gaseous W(NH2)2⁻ (quartet, anion of: diamidotungsten) was studied in ωB97X-D3(BJ), where its vibrational zero-point energy equals 1.310 eV, its lowest harmonic frequency equals 31 cm-1 and its maximum harmonic vibrational wavenumber equals 3593 cm-1. Within ωB97X-D3(BJ), gaseous GaHCl2⁺ (doublet, cation of: dichlorohydridogallium) is found to have a vibrational zero-point energy of 0.251 eV. gaseous SiI(NMe2)3⁺ (doublet, cation of: tris(dimethylamino)iodosilane) was studied in ωB97X-D3(BJ), where its vibrational zero-point energy equals 6.836 eV. gaseous Rh(NH2)(OAc)2⁺ (doublet, cation of: bis(acetato)(amido)rhodium) was studied in ωB97X-D3(BJ), where its vibrational zero-point energy equals 3.547 eV. gaseous GaH2(NH2)⁻ (doublet, anion of: amidodihydridogallium) was studied in ωB97X-D3(BJ) (remark: the ion is at best metastable), where its vibrational zero-point energy equals 0.992 eV, its lowest harmonic frequency equals 192 cm-1 and its maximum harmonic vibrational wavenumber equals 3602 cm-1. Within ωB97X-D3(BJ), gaseous TaCl4(NMe2) (name: tetrachloro(dimethylamido)tantalum) is found to have a vibrational zero-point energy of 2.399 eV. gaseous Ta(NEt2)3⁻ (doublet, anion of: tris(diethylamido)tantalum) was studied in ωB97X-D3(BJ) (remark: more diffuse functions might bind the anion more; the ion is at best metastable), where its vibrational zero-point energy equals 11.262 eV. Within ωB97X-D3(BJ), gaseous SrMe⁺ (singlet, cation of: methylstrontium) is found to have a vibrational zero-point energy of 0.913 eV, a lowest harmonic frequency of 478 cm-1 and a maximum harmonic vibrational wavenumber of 3075 cm-1. gaseous Ge(OH)(Me-amd) (name: (N,N'-dimethylacetamidinato)(hydroxo)germanium) was studied in ωB97X-D3(BJ), where its vibrational zero-point energy equals 3.959 eV. gaseous Al(vinyl)Cl2 (name: dichloro(vinyl)aluminium) was studied in ωB97X-D3(BJ), where its vibrational zero-point energy equals 1.248 eV, its lowest harmonic frequency equals 80 cm-1 and its maximum harmonic vibrational wavenumber equals 3213 cm-1. Within ωB97X-D3(BJ), gaseous Rh(CO)4⁺ (singlet, cation of: tetracarbonylrhodium) is found to have a vibrational zero-point energy of 0.901 eV. Within ωB97X-D3(BJ), gaseous CoCp(CNMe)⁻ (doublet, anion of: (cyclopentadienyl)(methyl isocyanide)cobalt) is found to have a vibrational zero-point energy of 3.500 eV. gaseous MoBr2(CO)3 (name: dibromotricarbonylmolybdenum) was studied in ωB97X-D3(BJ) (remark: a ground state's spin is unsure), where its vibrational zero-point energy equals 0.739 eV. gaseous SnH3(NCO) (name: trihydrido(isocyanato)tin) was studied in ωB97X-D3(BJ), where its vibrational zero-point energy equals 0.928 eV, its lowest harmonic frequency equals 20 cm-1 and its maximum harmonic vibrational wavenumber equals 2345 cm-1. Within ωB97X-D3(BJ), gaseous MoCl3(OEt)⁻ (quartet, anion of: trichloro(ethoxo)molybdenum) is found to have a vibrational zero-point energy of 2.005 eV. gaseous Bi(OH)3⁺ (doublet, cation of: trihydroxobismuth) was studied in ωB97X-D3(BJ), where its vibrational zero-point energy equals 1.064 eV, its lowest harmonic frequency equals 153 cm-1 and its maximum harmonic vibrational wavenumber equals 3833 cm-1.